Calculated properties

compound & system & theory & remark & mean phonon-defect scattering rate (1.5 THz) [ns⁻¹] & mean phonon-defect scattering rate (2 THz) [ns⁻¹] & mean phonon-defect scattering rate (3 THz) [ns⁻¹] & mean phonon-defect scattering rate (4 THz) [ns⁻¹] & mean phonon-defect scattering rate (6 THz) [ns⁻¹] \\
\hline
β-gallia & Al interstitial defect (Al$_{\mathrm{i}}$), charge +3, no free-carrier scattering, 1e20 defects/cm³ & PBEsol (partly with r2SCAN force constants) + T-matrix and Boltzmann transport & the same calculation in r2SCAN missed its lab check on dopants that give free carriers; the defect's scattering is probably a little low & 16 & 120 & 190 & 160 & 210 \\